First-principles data

hydroxyl-covered wurtzite-type ZnO(0001) bearing 5.6 bridge-bonded OH groups per square nanometer, surface O atom (bonded to Zn, and to C of the adsorbate; accepting an H bond from O; 0.6 Å above the adsorbate-free surface's top heavy atom) beside intact adsorbed CO2, coverage = 0.92/nm2 / r²SCAN ΔSCF on r²SCAN+rVV10 geometries (remark: the slab has an unscreened polarization field; a bond of the surface opens) / relaxation contribution to the O 1s chemical shift with respect to the substrate peak 1.16 eV